Calculated properties

wurtzite LiBr (P63mc)
functional: r2SCAN+rVV10, for one domain at 0 K
absolute c-axis piezoelectric strain coefficient d_33: 18.5 pC/N